First-principles data

formula & case & method & remark & result \\
\hline
an O vacancy near the interface of Al2O3 on Al0.25Ga0.75N(0001) & 1.1 Å into the amorphous Al2O3 from interface 2, the N face, (000-1), of Al0.25Ga0.75N against Al2O3 & TASK & one site in one model; the glass itself may hold the carrier; the defect moves or rebonds away from this site; the same calculation in HSE06 missed its lab check & Fermi level position above the Al$_{0.25}$Ga$_{0.75}$N VBM where the stable charge state changes between 0 and -1 3.61 eV \\
N vacancy near the Si$_{3}$N$_{4}$/polar-Al$_{0.25}$Ga$_{0.75}$N interfaces & 5.8 Å into the Al0.25Ga0.75N from interface 2, the N face, (000-1), of Al0.25Ga0.75N against Si3N4, at a site bonded to 2 Al + 2 Ga & HISS & one site in one model; the same calculation in HSE06 missed its lab check & Fermi level position above the Al$_{0.25}$Ga$_{0.75}$N VBM where the stable charge state changes between +3 and +2 1.28 eV; Fermi level position above the Al$_{0.25}$Ga$_{0.75}$N VBM where the stable charge state changes between +2 and +1 1.36 eV; Fermi level position above the Al$_{0.25}$Ga$_{0.75}$N VBM where the stable charge state changes between +1 and 0 4.22 eV \\